First-principles data

tetragonal YbCrMnP<sub>2</sub> (space group I-4m2) | r2SCAN | formation energy from the elements -0.88 eV per atom
NaCl-type thallium monobromide | r2SCAN+rVV10 | formation energy from the elements -0.92 eV per atom; vs lab value: TlBr (Pm-3m): formation enthalpy = -41.2 kcal/mol (298 K)
monoclinic CuCrHfS<sub>4</sub> (space group P2<sub>1</sub>/m) | r2SCAN | formation energy from the elements -1.16 eV per atom
monoclinic Ba<sub>2</sub>CaF<sub>8</sub> (space group Cm) | r2SCAN | formation energy from the elements -3.40 eV per atom
orthorhombic ScRu<sub>6</sub>Al<sub>5</sub> (space group Immm) | r2SCAN | formation energy from the elements -0.68 eV per atom
monoclinic Rb<sub>3</sub>(O<sub>2</sub>)F<sub>5</sub> (space group Cc) | r2SCAN | formation energy from the elements -1.76 eV per atom
orthorhombic NaPa<sub>2</sub>Cl<sub>11</sub> (space group Ibam) | r2SCAN+rVV10 | formation energy from the elements -2.10 eV per atom
triclinic USnBr<sub>6</sub> (space group P-1) | r2SCAN+rVV10 | formation energy from the elements -1.30 eV per atom
tetragonal MgSnGeCl<sub>6</sub> (space group P4<sub>2</sub>nm) | r2SCAN+rVV10 | formation energy from the elements -1.39 eV per atom
monoclinic C<sub>6</sub>H<sub>4</sub>N<sub>6</sub>O<sub>8</sub>Pb<sub>3</sub> (space group C2/c) | r2SCAN+rVV10 | formation energy from the elements -0.84 eV per atom
Fe5(PO4)2(P2O7)2 (space group P21) | r2SCAN+U | formation energy from the elements -2.21 eV per atom
rhombohedral K<sub>4</sub>Ce<sub>3</sub>AcSe<sub>8</sub> (space group R-3m) | r2SCAN+rVV10 | formation energy from the elements -2.04 eV per atom
Ba2CrSnO6 (space group I4/mmm) | r2SCAN+U | formation energy from the elements -2.53 eV per atom
tetragonal YbCo<sub>2</sub>Ge<sub>2</sub> (space group I4/mmm) | r2SCAN | formation energy from the elements -0.47 eV per atom
monoclinic Rh<sub>2</sub>AuZn<sub>8</sub> (space group C2/m) | r2SCAN | formation energy from the elements -0.28 eV per atom
tetragonal Rh<sub>4</sub>Pd<sub>5</sub>Si<sub>4</sub> (space group I4/m) | r2SCAN | formation energy from the elements -0.61 eV per atom
trigonal RbLiUCl<sub>6</sub> (space group P-31c) | r2SCAN+U | formation energy from the elements -2.15 eV per atom
Ag4SnF10 (space group I4/m) | r2SCAN | formation energy from the elements -1.70 eV per atom
Tl2U3OsO12 (space group Cm) | r2SCAN | formation energy from the elements -2.48 eV per atom
orthorhombic Sc<sub>6</sub>Au<sub>5</sub> (space group Immm) | r2SCAN | formation energy from the elements -0.75 eV per atom
orthorhombic MoRh<sub>2</sub>Ir (space group Amm2) | r2SCAN | formation energy from the elements -0.30 eV per atom
triclinic SrAg<sub>2</sub>BiF<sub>8</sub> (space group P-1) | r2SCAN | formation energy from the elements -2.43 eV per atom
monoclinic Na<sub>5</sub>AgBr<sub>6</sub> (space group C2/m) | r2SCAN+rVV10 | formation energy from the elements -1.57 eV per atom
cubic Nb<sub>4</sub>Ni<sub>2</sub>N (space group Fd-3m) | r2SCAN | formation energy from the elements -0.65 eV per atom